First-principles data

DFT (r2SCAN) run on Pt (space group No. 225), tensile loading in the [110] direction, uniaxial stress state (remark: a lower, probably false magnetic state was set aside) finished: lowest phonon frequency (over a small supercell's wavevectors without the translations, negative if imaginary, at 2.5% tensile strain) = 1.98 THz
DFT (r2SCAN) run on AlAs (space group F-43m), in tension along [100], other stresses relaxed finished: lowest phonon frequency (over a small supercell's wavevectors without the translations, negative if imaginary, at 30% tensile strain) = 1.87 THz
DFT (r2SCAN) run on Al (space group Fm-3m), under a constant hydrostatic tension of 2 GPa, in tension along [100], other stresses relaxed, stress and strain counted from the hydrostatic state (remark: past the first instability in r2SCAN) finished: lowest phonon frequency (over a small supercell's wavevectors without the translations, negative if imaginary, at 20% tensile strain) = -1.29 THz, lowest phonon frequency (over a small supercell's wavevectors without the translations, negative if imaginary, at 22.5% tensile strain) = -1.87 THz, lowest phonon frequency (over a small supercell's wavevectors without the translations, negative if imaginary, at 25% tensile strain) = -2.26 THz
DFT (r2SCAN) run on Ta (space group No. 229), stretched along [100] with all other stress components relaxed to a constant 4 GPa hydrostatic pressure, stress and strain in excess of their hydrostatic values finished: lowest phonon frequency (over a small supercell's wavevectors without the translations, negative if imaginary, at 15% tensile strain) = 1.30 THz
DFT (r2SCAN) run on Ga₂O₃ (space group No. 12), monoclinic β-gallia structure with a > c > b and β = 104°, tensile loading in the [10-1] direction, all other stresses zero finished: lowest phonon frequency (over a small supercell's wavevectors without the translations, negative if imaginary, at 7.5% tensile strain) = 3.20 THz, lowest phonon frequency (over a small supercell's wavevectors without the translations, negative if imaginary, at 8.8% tensile strain) = 3.07 THz
r2SCAN+rVV10 run on C (space group P63/mmc), graphitic structure, in tension along [2-1-10], other stresses relaxed finished: lowest phonon frequency (over a small supercell's wavevectors without the translations, negative if imaginary, at 22.5% tensile strain) = 1.50 THz
DFT (r2SCAN) run on NiSi (space group Pnma), MnP-type structure, axes b < a < c, in tension along [011], other stresses relaxed (remark: the structure may change to another form before the highest stress) finished: lowest phonon frequency (over a small supercell's wavevectors without the translations, negative if imaginary, at 18.8% tensile strain) = 2.51 THz
DFT (r2SCAN) run on SiC (space group F-43m), in shear on (111) along [-1-12], other stresses relaxed finished: lowest phonon frequency (over a small supercell's wavevectors without the translations, negative if imaginary, at 28% shear strain) = 4.74 THz